Within HSE06 hybrid DFT, hexagonal diamond silicon (uniaxial [11-20] strain of +2.4%) (remark: doubtful: the step to a band edge, which was taken from another method's bands, may not hold here) is found to have a calculated minimum vertical band gap of 1.376 eV. In the lab, unstrained Si (diamond, Fd-3m) shows a smallest direct gap of 3.4 eV (approximate).